Within DFT-r2SCAN, Ni3ZrS3 (R-3) is found to have a heat of formation of -0.9 eV per atom.